{"compound": "glassy InGaZnO4", "system": "Zn atom (neighbours O at 1.90, 1.97 and 2.03 Å; H at 1.71 Å; nearest metal Ga at 2.93 Å; 1.71 Å from the defect) at an O vacancy holding two H (charge 0; as two H on metals; the missing O was bonded to 2 In, 1 Ga and 1 Zn; nearest metals In at 2.1 Å, Zn at 2.2 Å, Ga at 2.3 Å, In at 2.6 Å and Zn at 3.0 Å)", "method": "r2SCAN", "remark": "such values missed their lab check; a learned potential made the glass", "⁶⁷Zn quadrupole coupling C_Q (eQV_zz/h) [MHz]": -22.0, "quadrupole asymmetry parameter η": 0.49}